{"formula": "4H-silicon carbide", "case": "nearest-neighbor F_i–Mg_Si pair, 4H, q = +1, S = 1, Si(k) site, approx. Cs point group", "xc": "r²SCAN on HSE06 geometries", "remark": "such values missed their lab check; not corrected for spin contamination; D's sign means little", "ZFS parameter D (spin-spin only) [MHz]": -1576, "unsigned ZFS E value (electron spin dipolar term only) [MHz]": 508}
{"formula": "HfSSe/ZrS2 van der Waals bilayer in AbC BcA stacking, upper HfSSe layer with S facing ZrS2, Se facing vacuum and Hf in between", "case": "stacking sequence read from the bottom up, capital letters denote anions, lattice-matched by strain", "xc": "optB86b-vdW", "remark": "not checked against measurements", "electrostatic potential jump from the vacuum below to the vacuum above [mV]": 8.5, "rigid-layer shear (C) mode frequency [cm-1]": 10.7, "interlayer breathing mode frequency in the rigid-layer approximation [cm-1]": 33.4}
{"formula": "hydroxylated monoclinic HfO2(-111) surface (2.3 terminal OH/nm², 2.3 bridging OH/nm²)", "case": "C atom (bonded to 3 H and Hf) of intact adsorbed HfCp2Me2, surface coverage 0.76 nm⁻²", "xc": "r²SCAN ΔSCF on r²SCAN+rVV10 geometries", "remark": "its lab check passed, but had no case like this", "C 1s BE (vs. E_vac of the adsorbate-free surface, one-point calibration to experiment) [eV]": 288.30}
{"formula": "surface reaction cyclo[CH(SiI)CHCHCHCH](ads) → Cp(ads) + SiI(ads) on Si-terminated C49-TiSi2(021) (a < c < b setting)", "xc": "rev-vdW-DF2", "remark": "this method missed its lab check", "energy barrier for the surface reaction from the adsorbed initial state [eV]": 0.61}
{"formula": "Zn_4 cluster on the clean distorted cubic TaN(100) surface", "case": "lowest-energy isomer identified, without surface reaction", "xc": "DFT (PBEsol)", "remark": "the same calculation in r2SCAN+rVV10 missed its lab check; a soft, vacancy-free slab, unlike the real crystal", "energy per atom to break the cluster up completely into isolated adatoms on the surface [eV]": 0.37, "energy to remove one atom from the cluster as an isolated adatom [eV]": 0.52, "energy per atom relative to the bulk metal [eV]": 0.52, "binding energy per atom relative to free atoms (positive = bound) [eV]": 1.06, "fragmentation energy into adsorbed clusters of 2 and 2 atoms [eV]": 0.55}
{"formula": "layered hexagonal (held flat) GaN with Zn on 8.33% of the cation sites and Zr on 8.33% of the cation sites", "case": "clamped to the wurtzite phase's (0001) plane at -2% biaxial strain, one quasi-random Ga40Zn4Zr4N48 cell", "xc": "DFT (PBEsol)", "remark": "not checked against measurements", "energy referenced to the wurtzite film [meV per formula unit]": 522.2}
{"formula": "aqueous cleavage of the Ge-Ge bond of GeH3-GeH3 (a cluster model of germanium) by NH2O⁻", "case": "3 more waters included explicitly, 1 mol dm⁻³ etchant, proceeds directly with no adduct", "xc": "LC-ωPBE-D3(BJ)/SMD//B3LYP-D4", "remark": "this method missed its lab check; the change with temperature is unreliable; ωB97M-V's barriers for Ge and SiGe are far above those from measured etch rates", "decadic logarithm of the Eyring–Polanyi rate per bond in s⁻¹ at 80 °C with etchant at 1 mol dm⁻³": -7.1}
{"formula": "amorphous In-Ga-Zn oxide (In:Ga:Zn = 2:1:1)", "case": "In atom (bonded to 6 O; 3.56 Å from the defect) at an O vacancy (charge +2; the missing O was bonded to 3 In and 1 Ga; nearest metals In at 2.2 Å, In at 2.3 Å, Ga at 2.4 Å, In at 2.5 Å and In at 3.3 Å)", "xc": "HSE06 on r²SCAN geometries", "remark": "such values missed their lab check, which had only other elements; a learned potential made the glass; the sign means little, as η is near 1", "¹¹⁵In quadrupole coupling C_Q (eQV_zz/h) [MHz]": 235}
{"formula": "splitting of surface-bound SiClF3 into adsorbed SiF3 and one chlorine adatom on the silicon-terminated (112) face of tetragonal WSi2 precovered with 9.6 fluorine atoms per square nanometer", "case": "1.24 nm² surface supercell", "xc": "rev-vdW-DF2", "remark": "this method missed its lab check on clean surfaces' barriers; the surface itself rearranges; the layer rearranges into a higher form than its reference, and a lower one may exist; an adsorbed state may be short-lived; the barrier may be too high, as the path starts above the reactants' lowest state; may include a further rebuilding of the surface", "transition-state energy relative to the separately adsorbed products [eV]": 1.94}
{"formula": "α-AlF3(01-12) with one added AlF3 unit", "case": "ligand transfer F* + Al(CH3)3 → CH3* + AlF(CH3)2, which hands CH3 to the added Al atom (originally bonded to 5 F; already with 2 CH3 in place of as many F), 1.92 nm² cell", "xc": "ωB97M-V//r²SCAN+rVV10", "remark": "r2SCAN+rVV10 missed its lab check on barriers; a lower path may exist; other bonds change too; the product has a lower form; the saddle may be that of another motion", "overall barrier including desorption (largest rise from any state to a later one) [eV]": 3.28}
{"formula": "the reaction TaF5* → TaF4* + F* on Si-terminated TaSi2(10-12) precovered with 6.5 CH3 per nm²", "case": "1.53 nm² cell", "xc": "harmonic transition-state theory on RPBE//rev-vdW-DF2", "remark": "the surface itself rearranges; the layer rearranges into a higher form than its reference, and a lower one may exist; getting through the layer probably has a higher barrier; may be too fast, as any rise to the separated fragments isn't counted; the reactant is unbound in this method, so this means little", "log10(k1/s⁻¹), forward step, T = 200 °C": -3.6, "log10(k1/s⁻¹), forward step, T = 300 °C": -1.0, "log10(k1/s⁻¹), forward step, T = 400 °C": 0.8}
{"formula": "gas-phase ligand exchange via proton transfer Ti(CH3)Cl3 + CH3CH(CH3)OH → Ti(CH3CH(CH3)O)(CH3)Cl2 + HCl", "xc": "transition-state theory with Eckart tunneling on ωB97M-V//ωB97X-D3(BJ)", "remark": "this method missed its lab check on rates", "log10 of the reaction efficiency k/k_coll at 100 °C in the high-pressure limit": -7.5, "log10 of the reaction efficiency k/k_coll at 200 °C in the high-pressure limit": -7.3, "log10 of the reaction efficiency k/k_coll at 300 °C in the high-pressure limit": -7.1, "log10 of the reaction efficiency k/k_coll at 400 °C in the high-pressure limit": -7.0}
{"formula": "a single Mg adatom on Rh(111)", "xc": "RPBE", "remark": "the same calculation in r2SCAN+rVV10 missed its lab check on metal adatoms", "adatom adsorption energy, E_ads = E(slab+atom) − E(slab) − E(atom) [eV]": -2.074}
{"formula": "amorphous indium gallium oxide with an atomic In:Ga ratio of 1:1", "case": "Ga atom (with a share of the trapped electrons; neighbours O at 1.90, 1.90 and 1.97 Å; nearest metal In at 2.71 Å; 1.44 Å from the defect) at an O vacancy with one H 2.1 Å away (charge -1; as H on metal; the missing O was bonded to 1 In and 2 Ga; the metals nearest to the vacant site are Ga at 1.4 Å, In at 1.7 Å, Ga at 2.5 Å, Ga at 3.4 Å and Ga at 3.4 Å)", "xc": "r2SCAN meta-GGA", "remark": "such values missed their lab check; a learned potential made the glass; the structure isn't a minimum in HSE06; metals trap two of the electrons, and in HSE06 such forms are almost never as stable as charge +1", "⁷¹Ga quadrupolar coupling constant C_Q [MHz]": -19.8, "EFG asymmetry parameter η": 0.59}
{"formula": "amorphous In-Ga-Zn oxide (In:Ga:Zn = 3:2:1)", "case": "O atom (bonded to 3 In and 1 Ga; 2.57 Å from the defect) at an O vacancy with one H 6.8 Å away (charge +1; as H on metal; the missing O was bonded to 2 In, 1 Ga and 1 Zn; the metals nearest to the vacant site are Zn at 1.9 Å, In at 1.9 Å, Ga at 2.3 Å, In at 2.5 Å and In at 3.4 Å)", "xc": "HSE06 on r²SCAN geometries", "remark": "such values missed their lab check; a learned potential made the glass; includes a lasting rearrangement of the glass", "C_Q(¹⁷O) [MHz]": -3.54}
{"formula": "amorphous In-Ga-Zn oxide (In:Ga:Zn = 2:1:3)", "case": "O atom (bonded to 2 In and 2 Zn; 3.29 Å from the defect) at interstitial H (charge +1; as a hydroxyl; nearest metals In at 2.5 Å, In at 2.7 Å, In at 2.8 Å, Zn at 2.9 Å and Zn at 3.1 Å)", "xc": "r2SCAN meta-GGA", "remark": "such values missed their lab check; a learned potential made the glass", "C_Q(¹⁷O) [MHz]": -2.83, "EFG asymmetry parameter η": 0.23}